First-principles data

Compound, Symmetry, Case, Functional, Remark, Result
cesium sodium mercury fluoride CsNaHgF6, #149, "neutral F vacancy defect (VF), 27 atoms/cell", hybrid DFT (HSE06), "doubtful: the run may have ended in a false, metastable or unconverged electronic or spin state", density of states within about 0.4 eV of the Fermi energy 0.346 states/eV per atom
BaSrTl2I6, R3, -, hybrid DFT (HSE06), -, calculated width of the largest electronic gap close to E_F 4.354 eV; calculated HOMO-LUMO energy gap ΔE_HL 4.354 eV